Simulation summary

With r2SCAN+U and HSE06, we obtain for Cr5O12 [Pbcn] an εs of 8.4.

With r2SCAN+U+rVV10 and HSE06, we obtain for RbTiBr3 [P-1] an εs of 7.6.